At the r²SCAN level, a free-standing 1.19 nm thick (111) film of ZrN in Fm-3m (9 atomic layers, both faces Zr-terminated, 300 K, current along [10-1]) (remark: not checked against measurements; magnetic here, unlike the bulk, perhaps spuriously) shows a Sharvin conductance per unit width of 8.93 G₀/nm, an area-specific ballistic conductance G_bal/A of 0.581 ×10¹⁵ S/m², a specific ballistic conductance (G/A) divided by its bulk value of 0.515, a conductivity relative to bulk at the same constant relaxation time of 0.213 and a majority-spin fraction of the ballistic conductance of 36 %.

According to r²SCAN, a substrate-free layer, 1.07 nm thick, parallel to the (100) plane of Cu in Fm-3m (6 atomic layers thick, top surface covered by an ordered oxygen overlayer at 7.8 atoms nm⁻², T = 300 K, current ∥ [011]) (remark: not checked against measurements) has a ballistic conductance per width G/W at -0.2 eV relative to the Fermi level of 11.9 G₀/nm, a ballistic conductance per width G/W at -0.1 eV relative to the Fermi level of 12.0 G₀/nm, a ballistic conductance per width G/W at +0.1 eV relative to the Fermi level of 12.7 G₀/nm and a ballistic conductance per width G/W at +0.2 eV relative to the Fermi level of 11.4 G₀/nm.

According to r²SCAN, a substrate-free layer, 0.79 nm thick, parallel to the (001) plane of molybdenum nitride Mo2N in I4_1/amd (12 atomic layers, 300 K, current along the less conductive in-plane <100> axis) (remark: not checked against measurements) has a ballistic conductance per width G/W at -0.2 eV relative to the Fermi level of 6.85 G₀/nm, a ballistic conductance per width G/W at -0.1 eV relative to the Fermi level of 5.44 G₀/nm, a ballistic conductance per width G/W at +0.1 eV relative to the Fermi level of 3.87 G₀/nm and a ballistic conductance per width G/W at +0.2 eV relative to the Fermi level of 4.93 G₀/nm.

At the PBEsol + non-self-consistent spin-orbit coupling on rescaled r2SCAN geometries level, a substrate-free layer, 1.17 nm thick, parallel to the (001) plane of tungsten silicide WSi2 in I4/mmm (9-atomic-layer slab, both surfaces Si-terminated, unrelaxed spacing of 1.29 Å to the subsurface W layer, T = 300 K, transport along [010]) (remark: not checked against measurements) shows a Sharvin conductance per unit width of 5.74 G₀/nm, an area-specific ballistic conductance G_bal/A of 0.381 ×10¹⁵ S/m², a specific ballistic conductance (G/A) divided by its bulk value of 2.90 and a conductivity relative to bulk at the same constant relaxation time of 1.57.

According to RPBE on rescaled r2SCAN geometries, a substrate-free layer, 0.68 nm thick, parallel to the (11-20) plane of Ru in P6_3/mmc (thickness 5 ML, temperature 300 K, current direction [1-100]) (remark: not checked against measurements; functionals differ widely on its moments) has a Sharvin conductance per unit width of 7.88 G₀/nm, an area-specific ballistic conductance G_bal/A of 0.893 ×10¹⁵ S/m², a specific ballistic conductance (G/A) divided by its bulk value of 0.646, a conductivity relative to bulk at the same constant relaxation time of 0.251 and a majority-spin fraction of the ballistic conductance of 48 %.

At the PBEsol on rescaled r2SCAN geometries level, a substrate-free layer, 3.03 nm thick, parallel to the (110) plane of Al3Sc intermetallic in Pm-3m (conduction along [1-10] at 300 K, 21 layers of atoms, each face ending in aluminum) (remark: not checked against measurements) shows a ballistic conductance per width G/W at -0.2 eV relative to the Fermi level of 17.5 G₀/nm, a ballistic conductance per width G/W at -0.1 eV relative to the Fermi level of 18.3 G₀/nm, a ballistic conductance per width G/W at +0.1 eV relative to the Fermi level of 17.7 G₀/nm and a ballistic conductance per width G/W at +0.2 eV relative to the Fermi level of 16.1 G₀/nm.

At the PBEsol on rescaled r2SCAN geometries level, a substrate-free layer, 1.23 nm thick, parallel to the (111) plane of cobalt silicide CoSi2 in Fm-3m (12 atomic layers thick, terminated on each side by Si 0.77 Å above the next Co plane before relaxation, ordered top-side F adsorption at 8.2×10¹⁴ atoms/cm², [1-21] transport at 300 K) (remark: not checked against measurements) shows a ballistic conductance per width G/W at -0.2 eV relative to the Fermi level of 12.1 G₀/nm, a ballistic conductance per width G/W at -0.1 eV relative to the Fermi level of 12.2 G₀/nm, a ballistic conductance per width G/W at +0.1 eV relative to the Fermi level of 9.99 G₀/nm and a ballistic conductance per width G/W at +0.2 eV relative to the Fermi level of 8.59 G₀/nm.

At the PBEsol on rescaled r2SCAN geometries level, a free-standing 0.18 nm thick (111) film of Mo in Im-3m (2 atomic layers, 300 K, current along [1-21]) (remark: not checked against measurements; gapped, so only thermal carriers conduct and the value is very unsure) shows a Sharvin conductance per unit width of 0.000 G₀/nm, an area-specific ballistic conductance G_bal/A of 0.000 ×10¹⁵ S/m², a specific ballistic conductance (G/A) divided by its bulk value of 0.000 and a conductivity relative to bulk at the same constant relaxation time of 0.000.

According to RPBE on rescaled r2SCAN geometries, a substrate-free layer, 1.09 nm thick, parallel to the (010) plane of titanium silicide TiSi in Pnma (thickness 6 ML, temperature 300 K, current direction [100]) (remark: not checked against measurements) has a ballistic conductance per width G/W at -0.2 eV relative to the Fermi level of 3.91 G₀/nm, a ballistic conductance per width G/W at -0.1 eV relative to the Fermi level of 3.18 G₀/nm, a ballistic conductance per width G/W at +0.1 eV relative to the Fermi level of 3.72 G₀/nm and a ballistic conductance per width G/W at +0.2 eV relative to the Fermi level of 4.05 G₀/nm.

According to PBEsol on rescaled r2SCAN geometries, a substrate-free layer, 2.95 nm thick, parallel to the (110) plane of RuAl intermetallic in Pm-3m (thickness 14 ML, temperature 300 K, current direction [001]) (remark: not checked against measurements; functionals differ widely on its moments) has a ballistic conductance per width G/W at -0.2 eV relative to the Fermi level of 46.4 G₀/nm, a ballistic conductance per width G/W at -0.1 eV relative to the Fermi level of 46.7 G₀/nm, a ballistic conductance per width G/W at +0.1 eV relative to the Fermi level of 43.9 G₀/nm and a ballistic conductance per width G/W at +0.2 eV relative to the Fermi level of 39.1 G₀/nm.

According to RPBE on rescaled r2SCAN geometries, a substrate-free layer, 0.38 nm thick, parallel to the (110) plane of nickel silicide NiSi2 in Fm-3m (thickness 2 ML, temperature 300 K, current direction [001]) (remark: not checked against measurements) has a Sharvin conductance per unit width of 3.26 G₀/nm, an area-specific ballistic conductance G_bal/A of 0.652 ×10¹⁵ S/m², a specific ballistic conductance (G/A) divided by its bulk value of 1.15 and a conductivity relative to bulk at the same constant relaxation time of 1.04.

At the PBEsol on rescaled r2SCAN geometries level, a substrate-free layer, 1.1 nm thick, parallel to the (100) plane of cobalt silicide CoSi in P2_13 (ordered adsorption of 5.2 O atoms per nm² on the upper surface of a film 20 atomic layers thick, both surfaces ending in Co/Si and cut 0.87 Å above the next Co/Si layer, current flow at 300 K along the in-plane <100> direction that conducts less) (remark: not checked against measurements) shows a ballistic conductance per width G/W at -0.2 eV relative to the Fermi level of 3.66 G₀/nm, a ballistic conductance per width G/W at -0.1 eV relative to the Fermi level of 2.48 G₀/nm, a ballistic conductance per width G/W at +0.1 eV relative to the Fermi level of 3.76 G₀/nm and a ballistic conductance per width G/W at +0.2 eV relative to the Fermi level of 2.79 G₀/nm.